PBE0-D3(BJ)/SMD//B3LYP-D4 predicts that acid hydrolysis of the Zr–N bond by aqueous H₃O⁺ in the ZrF₃-NH₂ cluster model of an oxidized zirconium nitride surface (hydrolysis reaction, 3 additional explicit waters, etchant concentration 1 mol/L) (remark: this method missed its lab check; the change with temperature is unreliable; the metal has fewer neighbors than in many solids, so may react far more easily than its film; the metal may hold too few waters; ωB97M-V's barriers on metals are below measured ones) has a log10 of the per-bond transition state theory rate in s⁻¹ at 80 °C in 1 M etchant of 5.3 and a log10 of the per-bond transition state theory rate in s⁻¹ at 160 °C in 1 M etchant of 6.8.
rev-vdW-DF2 predicts that the reaction MoI4(g) + 6 Si2Cl6(g) → MoSi2(s) + 6 SiCl4(g) + 4 SiCl3I(g) (remark: this method missed its lab check, putting depositions too far uphill) has an electronic energy change of the reaction, ΔE of -3.32 eV, a reaction free energy ΔG(T = 200 °C, pi = 1 bar for each gas) of -4.97 eV, a reaction free energy ΔG(T = 300 °C, pi = 1 bar for each gas) of -5.27 eV and a reaction free energy ΔG(T = 400 °C, pi = 1 bar for each gas) of -5.55 eV.
r2SCAN predicts that In2O3 (space group Ia-3) (bixbyite-type structure, in tension along [110], other stresses relaxed) has a d(In–O) of the most stretched bond at tensile strain ε = 0% of 2.136 Å, a d(In–O) of the most stretched bond at tensile strain ε = 1% of 2.147 Å, a d(In–O) of the most stretched bond at tensile strain ε = 2.5% of 2.166 Å, a d(In–O) of the most stretched bond at tensile strain ε = 5% of 2.201 Å, a d(In–O) of the most stretched bond at tensile strain ε = 7.5% of 2.241 Å and a d(In–O) of the most stretched bond at tensile strain ε = 10% of 2.287 Å.
LAK on r2SCAN geometries gives an In atom (bonded to 6 O; 3.00 Å from the defect) at an O vacancy holding one H (charge -1; as H on metal; the missing O was bonded to 1 In, 1 Ga and 1 Zn; nearest metals Zn at 1.5 Å, In at 2.1 Å, Ga at 2.5 Å, Zn at 3.3 Å and Zn at 3.4 Å) in a-InGaZnO (In:Ga:Zn = 5:1:3) (remark: such values missed their lab check, which had only other elements; a learned potential made the glass; it may ionize in a larger cell; metals trap two of the electrons, and in HSE06 such forms are almost never as stable as charge +1; the sign means little, as η is near 1) a ¹¹⁵In quadrupolar coupling constant C_Q of 107 MHz.